compound; space group; system; method; remark; result
rhombohedral ordered Ga0.4Al0.6P0.2Sb0.8; #160; +2% (0001) biaxial strain, out-of-plane dimension fixed; DFT (r2SCAN); -; "elastic strain energy 9.345 meV/atom; ⟨σ∥⟩ (tension positive) 2.670 GPa"
chalcopyrite cadmium germanium phosphide; -; +1.5% strain along the [100] axis, no transverse cell relaxation; PET-MAD-S 1.6+D3(BJ) (machine-learned potential); -; "elastic strain energy 1.622 meV/atom; σ_uniaxial (tensile > 0) 1.574 GPa"
BaSr2Nb3O9; P4/mmm; +2.4% biaxial strain in the (110) plane; DFT (PBEsol); doubtful; elastic strain energy 13.68 meV/atom
rhombohedral Sc2Ni2SnS; #160; +1% isotropic strain within the (0001) plane; DFT (PBEsol); -; "elastic strain energy 1.923 meV/atom; ⟨σ∥⟩ (tension positive) 1.962 GPa"
rhombohedral Cd6HgTe7; #160; uniaxially strained by +3% along [0001]; RPBE; -; "elastic strain energy 4.301 meV/atom; σ_uniaxial (tensile > 0) 1.251 GPa"
alpha-gallium(III) oxide; -; uniaxially strained by -1.2% along [0001]; DFT (PBE); -; "elastic strain energy 1.316 meV/atom; σ_uniaxial (tensile > 0) -3.224 GPa"
trigonal ordered WS1.5Se0.5; #156; -1.2% isotropic strain within the (0001) plane; GFN1-xTB (tight binding); -; "elastic strain energy 3.715 meV/atom; ⟨σ∥⟩ (tension positive) -2.904 GPa"
β-Si3N4; P63/m; +1.5% biaxial strain in the (0001) plane; PET-MAD-S 1.6 (machine-learned potential); -; "elastic strain energy 7.773 meV/atom; ⟨σ∥⟩ (tension positive) 7.909 GPa"
tetragonal HfTiVN3; #107; +1.2% isotropic strain within the (001) plane; PET-OMat-S (machine-learned potential); -; "elastic strain energy 5.509 meV/atom; ⟨σ∥⟩ (tension positive) 6.928 GPa"
monoclinic ordered AlAs0.875Sb0.125; #6; uniaxially strained by -1.2% along [010]; MACE-MPA-0 (machine-learned potential); -; "elastic strain energy 1.004 meV/atom; σ_uniaxial (tensile > 0) -1.094 GPa"
cubic CsKSiF6; #216; uniaxially strained by +1.5% along [110]; DFT (PBEsol); -; "elastic strain energy 0.040 meV/atom; σ_uniaxial (tensile > 0) 0.228 GPa"
rhombohedral Mg3Al2O6; #160; +1.6% (0001) biaxial strain, out-of-plane dimension fixed; PET-MAD-S 1.6 (machine-learned potential); -; "elastic strain energy 6.371 meV/atom; ⟨σ∥⟩ (tension positive) 5.885 GPa"
cubic cesium hexabromoselenate; #225; uniaxially strained by -2.4% along [111]; MACE-MPA-0+D3(BJ) (machine-learned potential); -; "elastic strain energy 1.333 meV/atom; σ_uniaxial (tensile > 0) -0.518 GPa"
monoclinic TiSi2O6; #5; -0.75% isotropic strain within the (001) plane; rigid-ion Morse (force field); -; "elastic strain energy 0.338 meV/atom; ⟨σ∥⟩ (tension positive) -0.519 GPa"
tetragonal Ba2TaSnO6; #123; +2.4% isotropic strain within the (001) plane; SevenNet-l3i5 (machine-learned potential); -; "elastic strain energy 14.10 meV/atom; ⟨σ∥⟩ (tension positive) 6.079 GPa"
ordered Hf0.5Ti0.5SSe; -; two-dimensional structure, uniaxially strained by +1% along a shortest lattice vector; DFT (PBEsol); -; "elastic strain energy 0.620 meV/atom; uniaxial stress as force per unit width (positive for tension) 0.676 N/m"
monoclinic CoPtNi2Si4; #6; uniaxially strained by +1.6% along [100]; SevenNet-0 (machine-learned potential); -; "elastic strain energy 0.876 meV/atom; σ_uniaxial (tensile > 0) 1.313 GPa"
orthorhombic ordered Na0.5Li0.5O4Cl; #38; -1.2% isotropic strain within the (100) plane; PET-OMat-S (machine-learned potential); -; "elastic strain energy 0.540 meV/atom; ⟨σ∥⟩ (tension positive) -0.570 GPa"
zinc blende indium(III) phosphide; -; +3.6% [110]/[001] shear strain; PET-MAD-S 1.6 (machine-learned potential); -; "elastic strain energy 4.359 meV/atom; shear stress component 1.508 GPa"
RuNiGeSi; P21/m; +1.5% biaxial strain in the (010) plane; PET-OMat-S (machine-learned potential); -; "elastic strain energy 4.898 meV/atom; ⟨σ∥⟩ (tension positive) 3.917 GPa"
hexagonal Ta2NbC3; #187; uniaxially strained by -1% along [0001]; DFT (PBEsol); doubtful: the k-mesh, or the interpolation on it, may be too coarse; "elastic strain energy 2.214 meV/atom; σ_uniaxial (tensile > 0) -6.572 GPa"
rhombohedral ordered Sc0.75Al0.25N; #166; +0.75% isotropic strain within the (10-10) plane; DFT (PBEsol); -; "elastic strain energy 1.590 meV/atom; ⟨σ∥⟩ (tension positive) 3.517 GPa"
rhombohedral PdNi; #166; -1% isotropic strain within the (0001) plane; MACE-MPA-0 (machine-learned potential); -; "elastic strain energy 2.912 meV/atom; ⟨σ∥⟩ (tension positive) -3.595 GPa"
tetragonal RhCuAl2; #99; -2% isotropic strain within the (001) plane; PET-MAD-S 1.6 (machine-learned potential); -; "elastic strain energy 7.001 meV/atom; ⟨σ∥⟩ (tension positive) -4.115 GPa"